Calculations on Pb$_{2}$BaBrF$_{5}$ (space group P4/nmm) with r²SCAN yield a percent change in lattice parameter a per 1% change in volume of 0.25 and a percentage change in lattice constant c for a volume change of 1% of 0.50.